Relaxed structures from a DFT study of Rh(Me-amd) adsorbed on Si-terminated MnP-type RhSi(011) (axes b < a < c) precovered with 15.2 Si per nm²

They can include metastable forms and reference structures, such as a clean host or a free molecule. Learned potentials proposed many of the starting structures, and made any amorphous part.

A slab (C4H9N2Rh49Si72), relaxed in rev-vdW-DF2 with the first 48 atoms held:
136
Lattice="13.2151 0 0 -5.5688 11.9845 0 0 0 27.5" pbc="T T F"
Si 12.645 1.027 6
Si 5.431 1.414 6
Si 7.949 4.023 6
Si 0.735 4.41 6
Si 3.253 7.019 6
Si 9.255 7.406 6
Si -1.443 10.016 6
Si 4.559 10.403 6
Rh 10.353 0.718 6.726
Rh 1.421 2.201 6.726
Rh 5.657 3.714 6.726
Rh 9.94 5.197 6.726
Rh 0.961 6.71 6.726
Rh 5.244 8.194 6.726
Rh -3.735 9.707 6.726
Rh 0.548 11.19 6.726
Rh 3.475 0.243 6.992
Rh 7.711 1.756 6.992
Rh -1.221 3.239 6.992
Rh 3.015 4.752 6.992
Rh 7.298 6.235 6.992
Rh -1.681 7.748 6.992
Rh 2.602 9.231 6.992
Rh 6.838 10.744 6.992
Si 3.701 2.543 7.718
Si 9.702 2.93 7.718
Si -0.995 5.539 7.718
Si 5.006 5.926 7.718
Si 7.524 8.535 7.718
Si 0.31 8.922 7.718
Si 2.828 11.531 7.718
Si -4.386 11.918 7.718
Si 0.161 2.173 8.795
Si 6.162 2.559 8.795
Si 8.68 5.169 8.795
Si 1.466 5.556 8.795
Si 3.984 8.165 8.795
Si -3.23 8.552 8.795
Si -0.712 11.161 8.795
Si 5.289 11.548 8.795
Rh 6.848 0.35 9.521
Rh 11.084 1.863 9.521
Rh 2.152 3.346 9.521
Rh 6.388 4.859 9.521
Rh -2.544 6.343 9.521
Rh 1.692 7.856 9.521
Rh 5.975 9.339 9.521
Rh -3.004 10.852 9.521
Rh 4.226 1.402 9.834
Rh 8.448 2.925 9.813
Rh -0.47 4.396 9.782
Rh 3.758 5.917 9.779
Rh 8.049 7.398 9.79
Rh -0.951 8.905 9.777
Rh 3.361 10.408 9.786
Rh 7.583 11.919 9.781
Si 8.245 9.72 10.442
Si 9.089 0.738 10.497
Si 1.932 1.074 10.523
Si 4.429 3.712 10.495
Si 10.466 4.071 10.489
Si -0.289 6.696 10.52
Si 5.755 7.069 10.5
Si 1.05 10.096 10.453
Si 5.668 0.379 11.646
Si 11.655 0.753 11.587
Si 0.964 3.386 11.582
Si 6.95 3.742 11.628
Si 9.444 6.332 11.597
Si 2.225 6.751 11.556
Si 4.757 9.355 11.608
Si -2.466 9.759 11.612
Rh 2.445 9.057 12.231
Rh -1.325 3.085 12.345
Rh 2.961 4.612 12.343
Rh 7.114 6.058 12.348
Rh 6.774 10.519 12.279
Rh -1.763 7.519 12.379
Rh 8.788 8.494 12.419
Rh 3.318 0.083 12.5
Rh 7.617 1.563 12.496
Rh -0.234 10 12.498
Rh 4.065 11.506 12.483
Rh 4.964 2.578 12.569
Rh 9.212 4.064 12.562
Rh 0.3 5.561 12.59
Rh 4.488 7.138 12.602
Rh 0.713 1.11 12.687
Si 10.018 1.784 13.268
Si 2.705 2.406 13.303
Si 5.254 4.88 13.316
Si -2.068 5.345 13.267
Si 0.596 7.844 13.286
Si 6.535 8.264 13.326
Si -4.273 10.769 13.276
Si 1.788 11.211 13.372
Si 3.008 8.201 14.34
Si -1.028 11.29 14.416
Si -0.788 1.923 14.455
Si 1.821 4.49 14.531
Si 6.605 1.441 14.743
Si -0.502 4.213 14.748
Si 6.623 10.379 14.744
Si 2.345 0.473 14.821
Si 3.529 6.007 14.812
Si 7.12 6.143 14.778
Si -1.988 7.669 14.838
Si 9.089 4.904 14.907
Si 9.146 8.686 14.87
Si 4.531 11.372 14.873
Si 8.585 2.66 15.011
Si 4.877 2.936 15.079
Si -0.133 9.095 15.144
Rh 0.937 11.281 15.649
Si 2.879 10.009 15.806
Si 10.516 1.467 15.855
Si 2.653 2.606 15.876
Si -2.107 5.55 15.935
Si 7.008 8.252 15.892
Si -4.499 10.762 15.9
Si 5.369 5.055 15.971
H 4.282 8.146 17.381
N 2.944 9.739 17.582
N 1.298 11.349 17.784
H 5.392 0.836 17.907
C 3.852 8.762 18.181
C 2.179 10.565 18.362
C 6.084 0.312 18.576
H 4.693 9.243 18.708
H 3.325 8.091 18.877
H 6.722 1.071 19.061
H -0.087 11.79 19.349
C 2.405 10.522 19.848
H 3.473 10.639 20.079
H 2.091 9.548 20.254
H 1.848 11.305 20.367

A slab (C4H9N2Rh49Si72), relaxed in rev-vdW-DF2 with the first 48 atoms held:
136
Lattice="13.2151 0 0 -5.5688 11.9845 0 0 0 27.5" pbc="T T F"
Si 12.645 1.027 6
Si 5.431 1.414 6
Si 7.949 4.023 6
Si 0.735 4.41 6
Si 3.253 7.019 6
Si 9.255 7.406 6
Si -1.443 10.016 6
Si 4.559 10.403 6
Rh 10.353 0.718 6.726
Rh 1.421 2.201 6.726
Rh 5.657 3.714 6.726
Rh 9.94 5.197 6.726
Rh 0.961 6.71 6.726
Rh 5.244 8.194 6.726
Rh -3.735 9.707 6.726
Rh 0.548 11.19 6.726
Rh 3.475 0.243 6.992
Rh 7.711 1.756 6.992
Rh -1.221 3.239 6.992
Rh 3.015 4.752 6.992
Rh 7.298 6.235 6.992
Rh -1.681 7.748 6.992
Rh 2.602 9.231 6.992
Rh 6.838 10.744 6.992
Si 3.701 2.543 7.718
Si 9.702 2.93 7.718
Si -0.995 5.539 7.718
Si 5.006 5.926 7.718
Si 7.524 8.535 7.718
Si 0.31 8.922 7.718
Si 2.828 11.531 7.718
Si -4.386 11.918 7.718
Si 0.161 2.173 8.795
Si 6.162 2.559 8.795
Si 8.68 5.169 8.795
Si 1.466 5.556 8.795
Si 3.984 8.165 8.795
Si -3.23 8.552 8.795
Si -0.712 11.161 8.795
Si 5.289 11.548 8.795
Rh 6.848 0.35 9.521
Rh 11.084 1.863 9.521
Rh 2.152 3.346 9.521
Rh 6.388 4.859 9.521
Rh -2.544 6.343 9.521
Rh 1.692 7.856 9.521
Rh 5.975 9.339 9.521
Rh -3.004 10.852 9.521
Rh 4.226 1.402 9.834
Rh 8.448 2.925 9.813
Rh -0.47 4.396 9.782
Rh 3.758 5.916 9.779
Rh 8.049 7.398 9.79
Rh -0.951 8.905 9.777
Rh 3.361 10.408 9.786
Rh 7.583 11.92 9.781
Si 8.244 9.72 10.442
Si 9.088 0.738 10.498
Si 1.932 1.074 10.522
Si 4.429 3.712 10.495
Si 10.466 4.071 10.489
Si -0.289 6.696 10.519
Si 5.755 7.069 10.499
Si 1.05 10.096 10.453
Si 5.668 0.379 11.646
Si 11.654 0.753 11.586
Si 0.963 3.385 11.582
Si 6.949 3.741 11.628
Si 9.443 6.333 11.597
Si 2.225 6.75 11.555
Si 4.757 9.355 11.608
Si -2.467 9.759 11.612
Rh 2.444 9.056 12.231
Rh -1.325 3.085 12.345
Rh 2.96 4.611 12.343
Rh 7.113 6.058 12.348
Rh 6.773 10.519 12.279
Rh -1.763 7.519 12.379
Rh 8.788 8.495 12.42
Rh 3.317 0.083 12.499
Rh 7.616 1.563 12.497
Rh -0.234 9.999 12.498
Rh 4.064 11.506 12.483
Rh 4.964 2.577 12.57
Rh 9.211 4.064 12.561
Rh 0.3 5.56 12.59
Rh 4.488 7.138 12.601
Rh 0.711 1.109 12.683
Si 10.018 1.784 13.269
Si 2.703 2.404 13.303
Si 5.253 4.88 13.316
Si -2.068 5.345 13.267
Si 0.596 7.843 13.285
Si 6.534 8.264 13.326
Si -4.273 10.77 13.277
Si 1.788 11.21 13.372
Si 3.011 8.2 14.339
Si -1.027 11.288 14.416
Si -0.789 1.92 14.454
Si 1.819 4.488 14.53
Si 6.603 1.44 14.743
Si -0.504 4.211 14.747
Si 6.623 10.379 14.744
Si 2.355 0.468 14.825
Si 3.527 6.006 14.811
Si 7.119 6.143 14.778
Si -1.99 7.668 14.838
Si 9.087 4.903 14.906
Si 9.144 8.684 14.872
Si 4.53 11.371 14.874
Si 8.582 2.659 15.009
Si 4.876 2.936 15.079
Si -0.134 9.093 15.142
Rh 0.938 11.278 15.648
Si 2.879 10.007 15.808
Si 10.514 1.467 15.854
Si 2.652 2.604 15.876
Si -2.109 5.548 15.934
Si 7.004 8.252 15.893
Si -4.498 10.762 15.9
Si 5.368 5.055 15.971
H 4.251 8.114 17.379
N 2.937 9.727 17.583
N 1.284 11.33 17.785
H 5.359 0.798 17.913
C 3.837 8.742 18.18
C 2.161 10.541 18.364
C 6.048 0.27 18.583
H 4.69 9.214 18.695
H 3.307 8.083 18.885
H 6.67 1.027 19.091
H -0.127 11.726 19.338
C 2.359 10.477 19.852
H 3.428 10.489 20.105
H 1.941 9.539 20.252
H 1.87 11.311 20.362

A slab (C4H9N2Rh49Si72), relaxed in rev-vdW-DF2 with the first 48 atoms held:
136
Lattice="13.2151 0 0 -5.5688 11.9845 0 0 0 27.5" pbc="T T F"
Si 12.645 1.027 6
Si 5.431 1.414 6
Si 7.949 4.023 6
Si 0.735 4.41 6
Si 3.253 7.019 6
Si 9.255 7.406 6
Si -1.443 10.016 6
Si 4.559 10.403 6
Rh 10.353 0.718 6.726
Rh 1.421 2.201 6.726
Rh 5.657 3.714 6.726
Rh 9.94 5.197 6.726
Rh 0.961 6.71 6.726
Rh 5.244 8.194 6.726
Rh -3.735 9.707 6.726
Rh 0.548 11.19 6.726
Rh 3.475 0.243 6.992
Rh 7.711 1.756 6.992
Rh -1.221 3.239 6.992
Rh 3.015 4.752 6.992
Rh 7.298 6.235 6.992
Rh -1.681 7.748 6.992
Rh 2.602 9.231 6.992
Rh 6.838 10.744 6.992
Si 3.701 2.543 7.718
Si 9.702 2.93 7.718
Si -0.995 5.539 7.718
Si 5.006 5.926 7.718
Si 7.524 8.535 7.718
Si 0.31 8.922 7.718
Si 2.828 11.531 7.718
Si -4.386 11.918 7.718
Si 0.161 2.173 8.795
Si 6.162 2.559 8.795
Si 8.68 5.169 8.795
Si 1.466 5.556 8.795
Si 3.984 8.165 8.795
Si -3.23 8.552 8.795
Si -0.712 11.161 8.795
Si 5.289 11.548 8.795
Rh 6.848 0.35 9.521
Rh 11.084 1.863 9.521
Rh 2.152 3.346 9.521
Rh 6.388 4.859 9.521
Rh -2.544 6.343 9.521
Rh 1.692 7.856 9.521
Rh 5.975 9.339 9.521
Rh -3.004 10.852 9.521
Rh 4.223 1.4 9.843
Rh 8.44 2.925 9.807
Rh -0.476 4.399 9.786
Rh 3.754 5.911 9.772
Rh 8.058 7.399 9.791
Rh -0.942 8.916 9.815
Rh 3.352 10.395 9.776
Rh 7.581 11.915 9.769
Si 9.08 0.739 10.474
Si 1.935 1.067 10.523
Si 4.421 3.711 10.496
Si 10.457 4.074 10.488
Si -0.289 6.697 10.526
Si 5.779 7.061 10.452
Si 8.263 9.714 10.458
Si 1.054 10.094 10.477
Si 5.645 0.38 11.633
Si 11.642 0.767 11.565
Si 0.934 3.371 11.58
Si 6.916 3.733 11.631
Si 9.43 6.352 11.603
Si 2.202 6.724 11.557
Si 4.765 9.338 11.576
Si -2.443 9.783 11.65
Rh 2.912 4.57 12.338
Rh 7.107 6.047 12.347
Rh 2.465 9.016 12.266
Rh 6.773 10.519 12.252
Rh -1.356 3.108 12.354
Rh -1.761 7.541 12.394
Rh 4.081 11.496 12.432
Rh 3.291 0.082 12.534
Rh 7.618 1.555 12.522
Rh 9.18 4.065 12.543
Rh 4.478 7.068 12.464
Rh 8.791 8.515 12.47
Rh 0.638 1.094 12.592
Rh 4.922 2.567 12.595
Rh 0.277 5.574 12.617
Rh -0.151 10.061 12.573
Si 9.992 1.797 13.26
Si 2.625 2.353 13.345
Si 5.213 4.873 13.341
Si -2.109 5.355 13.268
Si 0.603 7.859 13.313
Si 6.513 8.273 13.25
Si -4.253 10.808 13.307
Si 1.925 11.137 13.434
Si 3.504 8.293 14.288
Si 12.351 1.842 14.45
Si 6.225 1.367 14.484
Si 1.727 4.481 14.499
Si -0.824 11.422 14.471
Si -0.601 4.152 14.733
Si 6.679 10.596 14.67
Si 3.43 6.019 14.797
Si 7.033 6.167 14.784
Si -2.115 7.689 14.84
Si 4.492 11.35 14.812
Si 8.337 2.542 14.902
Si 8.941 4.822 14.875
Si 2.613 0.335 14.973
Si 8.957 8.639 14.971
Si -0.183 9.174 15.148
Si 4.736 2.963 15.168
Si 6.524 8.318 15.719
Si 10.324 1.483 15.807
Si 2.028 10.26 15.796
Si 2.509 2.569 15.882
Si -2.228 5.514 15.868
Si -4.497 10.78 15.916
Si 5.272 5.091 15.969
Rh 4.18 9.468 16.104
H -0.189 11.439 17.176
N 1.892 11.229 17.322
H 6.212 0.969 17.581
C 0.642 11.864 17.754
N 4.051 10.584 17.91
C 2.997 11.334 18.135
H 5.801 11.642 18.495
H 5.896 9.869 18.569
C 5.238 10.725 18.752
H 0.442 11.668 18.818
H 7.912 1.219 18.991
C 8.52 0.348 19.262
H 9.526 0.7 19.508
H 4.991 10.748 19.825
H 2.514 11.887 20.171
